Computed values

- Cd4Sn5GeO16 (space group P-1), neutral Sn interstitial, 26-atom cell: hybrid DFT (HSE06) largest atomic shift in the host crystal 2.000 Å
- cubic Rb₂ReCl₆ (space group Fm3̄m, No. 225), Heᵢ×, 36-atom cell: DFT (r2SCAN) (remark: not the ground state) largest atomic shift in the host crystal 0.013 Å
- monoclinic GaAl₃B₂P₆ (space group C2, No. 5), Cuᵢ×, 36-atom cell: DFT (r2SCAN) largest atomic shift in the host crystal 0.079 Å
- trigonal BaSrGa₄O₈ (space group P3̄1m, No. 162), Baᵢ×, 42-atom cell: DFT (r2SCAN) largest atomic shift in the host crystal 0.919 Å
- TiMoSeTe3 (space group P-1), neutral Cu interstitial, 24-atom cell: r2SCAN+rVV10 largest atomic shift in the host crystal 0.147 Å
- hexagonal Ti₄CuGaN₂ (space group P6̄m2, No. 187), Cuᵢ×, 32-atom cell: DFT (r2SCAN) (remark: doubtful: the result may have an error that comes from the set-up or the analysis) largest atomic shift in the host crystal 1.654 Å
- triclinic Cu₂HfSSe₂ (space group P1̄, No. 2), Xeᵢ×, 24-atom cell: hybrid DFT (HSE06) largest atomic shift in the host crystal 1.186 Å
- tetragonal PdGa₅ (space group I4/mcm, No. 140), Nᵢ×, 24-atom cell: DFT (r2SCAN) largest atomic shift in the host crystal 0.502 Å
- trigonal ScHf₃N₂ (space group P3̄m1, No. 164), Hᵢ×, 36-atom cell: DFT (r2SCAN) largest atomic shift in the host crystal 0.029 Å
- KSnBr3 (space group Cmcm), neutral Sn-on-Br antisite (next to 2 Sn), 30-atom cell: DFT (r2SCAN) largest atomic shift in the host crystal 1.122 Å
- tetragonal In₃GaN₄ (space group I4̄2m, No. 121), Gaᵢ×, 32-atom cell: DFT (r2SCAN) largest atomic shift in the host crystal 0.781 Å
- tetragonal Ti₃WAl₂ (space group P4/mmm, No. 123), Heᵢ×, 24-atom cell: DFT (r2SCAN) largest atomic shift in the host crystal 0.171 Å